DFT results

α-quartz SiO2 [P3221], Ge on Si's site next to interstitial O, charge +1, spin 1/2, about C1 symmetry, nucleus: Si with 4 O at 1.60 to 1.63 Å, 4.71 Å from the atom with the most spin
functional: PBEsol on HSE06 geometries
∫(ρ↑ − ρ↓) dV over the atom's Voronoi cell: 0.001 electrons

Si, Si self-interstitial (Si_i), charge +1, spin 1/2, about C3v symmetry, nucleus: Si with 4 Si at 2.35 to 2.38 Å, 3.06 Å from the atom with the most spin, mean of 3 alike
functional: DD-PBE0 on HSE06 geometries
remark: this charge is never the stable one
∫(ρ↑ − ρ↓) dV over the atom's Voronoi cell: 0.021 electrons